First-principles data

- amorphous Si3N4, surface groups: 4.3 NH2/nm² + 4.3 NH/nm², trichloro(propyl)silane adsorbed, in-plane cell area 1.16 nm²: transition-state theory on r²SCAN+rVV10 (remark: not checked against measurements; one patch of a glass that a learned potential made; the slab has a lower form) molecular desorption activation energy from the local Arrhenius slope at 250 °C 0.57 eV, log10(ν_des / s⁻¹) for desorption of the intact molecule at 250 °C 17.5, base-10 logarithm of the rate constant for desorption of the intact molecule in s⁻¹ at 150 °C 10.6, base-10 logarithm of the rate constant for desorption of the intact molecule in s⁻¹ at 250 °C 12.0, base-10 logarithm of the rate constant for desorption of the intact molecule in s⁻¹ at 350 °C 12.8
- amorphous SiO2 with 4.1 OH per nm², B2H6 adsorbed, 1.45 nm² cell: transition-state theory on ωB97M-V//r²SCAN+rVV10 (remark: not checked against measurements; one patch of a glass that a learned potential made; the slab has a lower form) molecular desorption activation energy from the local Arrhenius slope at 250 °C 0.30 eV, base-10 logarithm of the rate constant for desorption of the intact molecule in s⁻¹ at 150 °C 10.9, base-10 logarithm of the rate constant for desorption of the intact molecule in s⁻¹ at 250 °C 11.6, base-10 logarithm of the rate constant for desorption of the intact molecule in s⁻¹ at 350 °C 12.1, base-10 logarithm of the rate constant for desorption of the intact molecule in s⁻¹ at 450 °C 12.4
- W (110), bare, Mo(CO)6 adsorbed on a full inhibitor layer of pyrrole (bound by pyrrole → C4H4N* + ½ H2; 4.7 per nm²), less one molecule per cell,, in-plane cell area 1.48 nm²: transition-state theory on optB88-vdW//r²SCAN+rVV10 (remark: not checked against measurements; with estimated vibrations) molecular desorption activation energy from the local Arrhenius slope at 250 °C 1.02 eV, base-10 logarithm of the rate constant for desorption of the intact molecule in s⁻¹ at 150 °C 7.3, base-10 logarithm of the rate constant for desorption of the intact molecule in s⁻¹ at 250 °C 9.7, base-10 logarithm of the rate constant for desorption of the intact molecule in s⁻¹ at 350 °C 11.2